Computed values

Task: estimate the rev-vdW-DF2 result for the reaction HfCp2* → Hf(cyclo[CCHCHCHCH])(Cp)* + H* on Si-terminated HfSi(210) (axes b < c < a) (remark: this method missed its lab check).
Answer: activation barrier from the adsorbed reactant 0.44 eV

Q: What does RPBE//rev-vdW-DF2 give for Si3H8* → SiH3SiH2SiH2* + H* on Si-terminated C54-TiSi2(111) with 15.4 F/nm² preadsorbed (in-plane cell area 1.36 nm²) (remark: the surface itself rearranges; the layer rearranges into a lower form than its reference; an adsorbed state may be short-lived; it may split as it lands; the layer has a lower arrangement that the search missed; counts from the reactant's rearranged layer; may include a further rebuilding of the surface; the reactant is unbound in this method, so this means little)?
A: The activation barrier from the adsorbed reactant is 2.26 eV.

Task: estimate the r2SCAN+rVV10//rev-vdW-DF2 result for CH3NH2* → CH2NH2* + H* on Pt(111) (remark: the same calculation in rev-vdW-DF2 missed its lab check).
Answer: activation barrier from the adsorbed reactant 1.03 eV and energy of the transition state relative to the gas-phase reactant -0.62 eV

Task: estimate the rev-vdW-DF2 result for the reaction CH3OH* → CH3O* + H* on Ru(0001) precovered with 9.8 CO per nm² (1.02 nm² cell) (remark: this method missed its lab check on clean surfaces' barriers; the barrier may be too high, as the path starts above the reactants' lowest state).
Answer: activation barrier from the adsorbed reactant 1.08 eV, reverse activation barrier from the separately adsorbed products 1.48 eV and energy of the transition state less that on the clean surface, both relative to the gas 0.04 eV